First-principles data

We ran HSE06 on a (010) film of Sc7Rh2Se2 (about 14 Å thick (on the ordered crystal's own axes), with Ru for the outermost Rh) (remark: doubtful: this k-mesh is coarse for a metal) and found that its work function is 3.83 eV.